DFT results

rhombohedral In2GaAlO6 (R3), +1% uniaxial deformation along [0001]
functional: revPBE
hole effective mass (harmonic mean over directions): 1.681 m_0

rhombohedral MgTeO (R3)
functional: PBE+D3(BJ)
hole effective mass (harmonic mean over directions): 0.585 m_0

trigonal In4Se3S (P3m1), (0001)-plane biaxial strain: +1.5%, cell clamped out of plane
functional: PBE+D3(BJ)
remark: doubtful: the gap is so narrow that the bands may be inverted
hole effective mass (harmonic mean over directions): 0.110 m_0

trigonal Hf2Zr3S7Se3 (P3m1), biaxially strained by +3% in the (0001) plane
functional: rev-vdW-DF2
remark: doubtful
hole effective mass (harmonic mean over directions): 0.815 m_0

GePH6F, two-dimensional crystal
functional: TPSS
hole effective mass (harmonic mean over directions): 3.466 m_0

orthorhombic AlB2N3 (Cmc21)
functional: DFT (PBE)
remark: doubtful
hole effective mass (harmonic mean over directions): 1.082 m_0

wurtzite AlSb, (0001)-plane biaxial strain: +2.25%, cell clamped out of plane
functional: MS2
hole effective mass (harmonic mean over directions): 0.231 m_0
strain energy E_s: 12.51 meV/atom
direction-averaged in-plane stress σ_ip (positive for tension): 2.910 GPa
experiment: unstrained AlSb (zincblende, F-43m): hole mass = 0.4 m_e (300 K)

monoclinic SnMgSiGeN4 (Cm)
functional: DFT (PBEsol)
remark: doubtful
hole effective mass (harmonic mean over directions): 0.610 m_0